phenacite-type Ge3N4 (0001) surface, 7.7 Å film; RPBE+D3; conduction band minimum below the vacuum level: 4.90 eV
monoclinic Mo4Se7Te (space group Pm, No. 6), point defect V_Mo× (site 2 of 4), 24-atom cell; PBE+D3(BJ); avg. 1NN radial relaxation around the defect (+ outward, − inward): -0.079 Å; displacement d_max of the most displaced host atom: 0.370 Å
rhombohedral Hf2CO (space group R-3m, No. 166), point defect Ta_Hf, 1 in 14; revPBE (remark: doubtful: it includes the strain energy of another functional's geometry); ΔE_sub: 1.30 eV
Cs4HfZrI7Br5 (space group P1); PET-OMat-S+D3(BJ) (machine-learned potential); highest Γ-point phonon frequency of the simulation cell: 230.5 cm-1; enthalpy of mixing ΔH_mix from the R-3m end members Cs4HfZrI12 and Cs4HfZrBr12: 5.908 meV/atom
Mg2Mn3AlSe8 (space group R-3m), Ga substituting for Mg, 1 in 4; vdW-DF-cx (remark: doubtful: it includes the strain energy of another functional's geometry); ΔE_sub: 1.27 eV
orthorhombic Ti4CN3 (space group Cmmm, No. 65), point defect V_Ti× (next to 2 C and 4 N), 32-atom cell; optB86b-vdW; density of electronic states g(E) within roughly 0.4 eV on either side of the Fermi level: 0.313 states/eV per atom
Ti3CN2 (space group P-3m1); PBE; density of electronic states g(E) within roughly 0.2 eV on either side of the Fermi level: 0.390 states/eV per atom
cubic K2PdCl6 (space group Fm-3m, No. 225), point defect Se_Cl, 1 in 24; r2SCAN (remark: doubtful); total magnetic moment per cell: 1 μ_B; largest local magnetic moment (spin contribution): 0.701 μ_B
orthorhombic Al2GaAs3 (010) surface (space group Imm2, No. 44), 18.3 Å film; PBEsol (remark: doubtful: it includes the strain energy of another functional's geometry); γ_surf: 0.85 J/m2
monoclinic AuCu3Sn4 (space group C2/m, No. 12), point defect Li_Au, 1 in 4; r2SCAN; density of electronic states g(E) within roughly 0.4 eV on either side of the Fermi level: 0.324 states/eV per atom
hexagonal CoZn (space group P63/mmc, No. 194); PBE; density of electronic states g(E) within roughly 0.2 eV on either side of the Fermi level: 1.071 states/eV per atom; spin polarisation in the vicinity of the Fermi level: -63.95 %; largest local magnetic moment (spin contribution): 1.416 μ_B
hexagonal WSiC2 (space group P63mc, No. 186); SevenNet-l3i5 (machine-learned potential); wavenumber of the lowest-lying optical phonon at the Brillouin zone centre (negative if imaginary): 55.23 cm-1
orthorhombic VW3 (010) surface (space group Cmmm, No. 65), 4.4 Å film; r2SCAN+SOC (remark: doubtful: it includes the strain energy of another functional's geometry); γ_surf: 3.37 J/m2
M-type LuTaO4 (010) surface, 16.3 Å film; HSE06@PBE; calculated lowest direct band-gap energy E_dir: 5.499 eV
cubic ZrN (001) surface, 9.2 Å film; PBE; work function Φ: 2.11 eV; vs measured: ZrN (Fm-3m): work function 3.9 eV
h-GaTe, two-dimensional structure, 1 layer; LDA; cleavage energy: 0.15 J/m2
tetragonal La2SOTe (space group I-4m2, No. 119); PBEsol; highest Γ-point phonon frequency of the simulation cell: 393.7 cm-1
monoclinic SbGaSe2Te (space group C2/m, No. 12), two-dimensional structure, 2 layers; vdW-DF-C09; cleavage energy: 0.19 J/m2
InGaTe2, point defect V_Te× (next to 3 Ga) in a sheet, 36-atom cell; HSE06@PBE; calculated largest spacing between adjacent energy levels near the Fermi level: 0.768 eV; calculated energy gap between occupied and unoccupied states: 0.768 eV
triclinic SnSi2CGe2 (space group P1, No. 1); r2SCAN; a-axis lattice constant: 3.754 Å; lattice constant b: 7.579 Å; c-axis lattice parameter: 8.522 Å
orthorhombic BaCaZr2O6 (100) surface (space group Imm2, No. 44), 11.7 Å film; AM05; ionization energy: 5.20 eV
orthorhombic InGaAs2 (space group Amm2, No. 38), point defect V_Ga× (site 2 of 2), 32-atom cell, from the pure elements; PBE; formation energy E_f: 3.17 eV
rhombohedral Be2Pb2AsP3 (space group R3m, No. 160); PBEsol; enthalpy of formation: 0.10 eV atom⁻¹
tetragonal BaAg2As2 (100) surface (space group I4/mmm, No. 139), 9.0 Å film; PBEsol; density of electronic states g(E) within roughly 0.2 eV on either side of the Fermi level: 0.235 states/eV per atom
α-Sr2CrO4; PBE; magnetic moment: 0.28 μ_B/atom
rhombohedral Nb2CN (11-20) surface (space group R-3m, No. 166), 7.8 Å film; PBEsol; γ_surf: 2.96 J/m2
orthorhombic Mo3ReS8 (space group Imm2, No. 44), point defect Sb_S (site 2 of 4), 12.5% Sb; PBE+D3(BJ) (remark: doubtful: the average over energy may be far from the value at the Fermi level itself, and can even change the other way); density of electronic states g(E) within roughly 0.4 eV on either side of the Fermi level: 0.044 states/eV per atom
tetragonal Bi2O2Se (100) surface (space group I4/mmm, No. 139), 5.8 Å film; PBEsol; γ_surf: 0.85 J/m2
rhombohedral Si2CGe (space group R3m, No. 160); PBE; a-axis lattice constant: 3.428 Å; c-axis lattice parameter: 18.00 Å
TiW5 (space group Cmmm), (010) surface, 13.5 Å film; PBE; mean NN distance: 2.705 Å; vertical distance between the film's topmost and bottommost nuclei: 11.17 Å; shortest nearest-neighbor distance: 2.667 Å
HfZrSnSe6 (space group P312), sheet, 3 layers; PBE (remark: doubtful); work function Φ: 5.70 eV
hexagonal AlZr (space group P-6m2, No. 187); PBE; density of electronic states g(E) within roughly 0.2 eV on either side of the Fermi level: 1.145 states/eV per atom; ⟨v_F⟩: 3.500 10⁵ m/s